First-principles data

At the DFT-PBEsol level, monoclinic Rb₂Cs₂TeSe (P2₁/m) (remark: doubtful: it relaxed to a cell whose proportions differ from the given one's by over 8%) shows a mean electron effective mass of 0.31 m_e. According to DFT-PBEsol, BaSiP2O8 (C2/m) (-0.8% biaxial strain in the (001) plane) has a mean electron effective mass of 0.51 m_e.